CN2O4Pr2Si (space group P-1), at 300 K by r2SCAN meta-GGA → frequency below which heat is carried in 100 nm grains (50%) 66 cm-1, frequency below which heat is carried in 100 nm grains (90%) 270 cm-1
Ta2O5 (space group Pmmn), at 600 K by r2SCAN meta-GGA → frequency below which heat is carried in 100 nm grains (50%) 115 cm-1, frequency below which heat is carried in 100 nm grains (90%) 395 cm-1
Ca3Mn2Si3O12 (space group I41/a), at 600 K by r2SCAN+U → frequency below which heat is carried in 100 nm grains (50%) 91 cm-1, frequency below which heat is carried in 100 nm grains (90%) 364 cm-1
barium calcium gallium oxide (BaCaGa4O8) (space group Imm2), at 600 K by r2SCAN meta-GGA → frequency below which heat is carried in 100 nm grains (50%) 56 cm-1, frequency below which heat is carried in 100 nm grains (90%) 266 cm-1
AgAu2O4 (space group I41/a), at 300 K by r2SCAN meta-GGA → frequency below which heat is carried in 100 nm grains (50%) 77 cm-1, frequency below which heat is carried in 100 nm grains (90%) 180 cm-1
As2Ba2CuO8 (space group C2/m), at 300 K by r2SCAN meta-GGA → frequency below which heat is carried in 100 nm grains (50%) 56 cm-1, frequency below which heat is carried in 100 nm grains (90%) 359 cm-1
BaCCuF2O3 (space group P6_3/m), at 300 K by r2SCAN meta-GGA → frequency below which heat is carried in 100 nm grains (50%) 58 cm-1, frequency below which heat is carried in 100 nm grains (90%) 239 cm-1
O5PV (space group P4/n), at 600 K by r2SCAN+rVV10 → frequency below which heat is carried in 100 nm grains (50%) 99 cm-1, frequency below which heat is carried in 100 nm grains (90%) 425 cm-1
BaSm2O4 (space group Pnma), at 300 K by r2SCAN meta-GGA → frequency below which heat is carried in 100 nm grains (50%) 71 cm-1, frequency below which heat is carried in 100 nm grains (90%) 145 cm-1
InS4Sb (space group P2/m), at 300 K by r2SCAN+rVV10 → frequency below which heat is carried in 100 nm grains (50%) 67 cm-1, frequency below which heat is carried in 100 nm grains (90%) 147 cm-1
lanthanum titanium oxide (La2Ti2O7) (space group P2_1), at 300 K by r2SCAN meta-GGA → frequency below which heat is carried in 100 nm grains (50%) 70 cm-1, frequency below which heat is carried in 100 nm grains (90%) 302 cm-1
delta′-NTi2, at 300 K by r2SCAN meta-GGA → frequency below which heat is carried in 100 nm grains (50%) 151 cm-1, frequency below which heat is carried in 100 nm grains (90%) 260 cm-1
double perovskite CoFeLa2O6 (space group R-3), at 600 K by r2SCAN+U → frequency below which heat is carried in 100 nm grains (50%) 104 cm-1, frequency below which heat is carried in 100 nm grains (90%) 376 cm-1
Ba2FeSbS5 (space group Pnma), at 300 K by r2SCAN+rVV10 → frequency below which heat is carried in 100 nm grains (50%) 37 cm-1, frequency below which heat is carried in 100 nm grains (90%) 79 cm-1
strontium oxide (SrO3) (space group Aea2), at 300 K by r2SCAN meta-GGA → frequency below which heat is carried in 100 nm grains (50%) 65 cm-1, frequency below which heat is carried in 100 nm grains (90%) 150 cm-1
CaGeS2 (space group Pmc21), at 600 K by r2SCAN meta-GGA → frequency below which heat is carried in 100 nm grains (50%) 72 cm-1, frequency below which heat is carried in 100 nm grains (90%) 216 cm-1
strontium molybdenum nitride (SrMoN3) (space group P1), at 300 K by r2SCAN meta-GGA → frequency below which heat is carried in 100 nm grains (50%) 80 cm-1, frequency below which heat is carried in 100 nm grains (90%) 188 cm-1
potassium lithium iron oxide (K2Li3FeO4) (space group P2_1/c), at 300 K by r2SCAN+U → frequency below which heat is carried in 100 nm grains (50%) 63 cm-1, frequency below which heat is carried in 100 nm grains (90%) 157 cm-1
Co3F4O2 (space group P2_1/c), at 600 K by r2SCAN+U → frequency below which heat is carried in 100 nm grains (50%) 97 cm-1, frequency below which heat is carried in 100 nm grains (90%) 234 cm-1
AsCaSbSrZn (space group Cmc2_1), at 600 K by r2SCAN+rVV10 → frequency below which heat is carried in 100 nm grains (50%) 46 cm-1, frequency below which heat is carried in 100 nm grains (90%) 146 cm-1
CdCr2S4 thiospinel, at 300 K by r2SCAN meta-GGA → frequency below which heat is carried in 100 nm grains (50%) 91 cm-1, frequency below which heat is carried in 100 nm grains (90%) 201 cm-1
BiSbTe (space group Pnma), at 600 K by r2SCAN+rVV10 → frequency below which heat is carried in 100 nm grains (50%) 36 cm-1, frequency below which heat is carried in 100 nm grains (90%) 113 cm-1
BaFe2O14P4 (space group P-1), at 600 K by r2SCAN+U → frequency below which heat is carried in 100 nm grains (50%) 82 cm-1, frequency below which heat is carried in 100 nm grains (90%) 329 cm-1
Ag4SiO4 (space group P42/n), at 300 K by r2SCAN meta-GGA → frequency below which heat is carried in 100 nm grains (50%) 51 cm-1, frequency below which heat is carried in 100 nm grains (90%) 265 cm-1